DFT results

- bare Co(0001), surface Co atom (bonded to 9 Co, and to Zr of the adsorbate; 0.2 Å below the adsorbate-free surface's top heavy atom) beside intact adsorbed ZrCl4, coverage 1.19 per nm²: RPBE ΔSCF on r²SCAN+rVV10 geometries (remark: its lab check passed, but had no case like this; its calibration, in a metal, may not carry over; about the mean of a spin-split line) Co 2p3/2 core-level binding energy (CLBE, Fermi-level reference, aligned to one measured peak) 778.39 eV
- CoSi2(111) without adsorbates, its outer trilayer consisting of one Co plane between two Si planes, surface Co atom (bonded to 7 Si, and to Cl of the adsorbate; 0.4 Å below the adsorbate-free surface's top heavy atom) beside intact adsorbed WOCl4, adsorbate coverage of 0.91 per nm²: r²SCAN ΔSCF on r²SCAN+rVV10 geometries (remark: its lab check passed, but had no case like this; partly dissociated, with a bond stretched by over 18%; its calibration, in a metal, may not carry over; at best metastable, as a reacted form is lower) Co 2p3/2 core-level binding energy (CLBE, Fermi-level reference, aligned to one measured peak) 778.27 eV